At the HSE06 level, TaW2Ti4Nb2 [C2/m] (remark: doubtful: it includes the strain energy of another functional's geometry) shows a ΔH_f of 0.05 eV per atom.
At the r2SCAN level, YIrIn [C2/m] shows a Θ_D (elastic) of 210.4 K.
At the r2SCAN level, Ca2RuSbO6 [C2/m] shows a magnetic moment per atom of 0.10 μ_B/atom.
According to PBEsol, Cd3S2Te [P-3m1] has an atomic volume of 21.9 Å³ per atom.
According to r2SCAN, Ba3OS2 [P-3m1] (P3m1 order with 17% unlike pairs) has a ΔH_f of -2.48 eV per atom.
According to PBEsol, KCd4Bi3 [P4/mmm] has an atomic volume of 31.2 Å³ per atom.
At the HSE06 level, α-Mg2V2O7 [P21/c] (-1% uniaxial strain along [010]) shows a longest Mg bond length in the first coordination shell of 2.189 angstrom and a mean transverse strain ε_trans of 0.303 %.
According to PET-OMat-S (machine-learned potential), Ga4AlInN6 [Cmmm] ([001] axis strained uniaxially by -0.8%) (remark: without LO-TO splitting) has a highest phonon wavenumber at q = 0 (without LO–TO splitting) of 681 cm⁻¹.
According to r2SCAN, Co2Cu3NiAl6 [Pm] ([001] axis strained uniaxially by +4.5%) has an a-axis lattice constant of 6.563 angstrom, a cell length b of 2.792 angstrom, a unit-cell edge length c of 8.601 angstrom, a crystal density of 5.899 g/cm³, a nearest-neighbor distance averaged over all atoms of 2.472 angstrom and a shortest Co–neighbor distance in the first coordination shell of 2.418 angstrom.
At the r2SCAN level, ZrRh4Ga3 [R-3m] (under biaxial strain of +2% in the (0001) plane, other dimensions fixed) shows a mean density of states in a window of roughly ±0.2 eV centred on E_F of 0.580 states/eV per atom and an avg. in-plane stress (+ = tension) of 8.051 GPa.
According to r2SCAN, Hf3Nb4N7 [C2/m] has an a-axis lattice constant of 10.36 angstrom, a cell length b of 3.140 angstrom, a unit-cell edge length c of 9.697 angstrom, a crystal density of 10.60 g/cm³, a nearest-neighbor distance averaged over all atoms of 2.196 angstrom and a cell angle beta (conventional cell) of 93.59 deg.
At the r2SCAN level, RuIr [P-3m1] (-3% biaxial strain in the (0001) plane, other dimensions held) (remark: doubtful: the average over energy may be far from the value at the Fermi level itself, and can even change the other way) shows a mean density of states in a window of roughly ±0.2 eV centred on E_F of 0.802 states/eV per atom.
According to PET-MAD-S 1.6 (machine-learned potential), HfPd2Cu [P4/mmm] has a G_H of 49.39 GPa, a Young's modulus (Voigt–Reuss–Hill average) of 132.3 GPa, a relative total energy (I4/mmm phase taken as zero) of 76.39 meV per atom and a Poisson's ratio from the Hill-averaged bulk and shear moduli of 0.339.
According to HSE06+BSE, Sr2Lu2O5 [P4/mmm] has a BSE refractive index at 589 nm of 2.050.
According to MACE-MPA-0+D3(BJ) (machine-learned potential), CdHgZn4O6 [P3m1] has an atomic volume of 13.7 Å³ per atom.
According to PBEsol, NbCr3C4 [Pm-3m] has a ΔH_f of 0.02 eV per atom.